ZrOTe [P4/nmm] by r2SCAN => density 6.28 g/cm³, energy above competing phases 34 meV/atom, cohesive energy 5.97 eV/atom
RbTl2BSe3 [P213] by r2SCAN+rVV10 => density 5.81 g/cm³, energy above competing phases 38 meV/atom, cohesive energy 3.44 eV/atom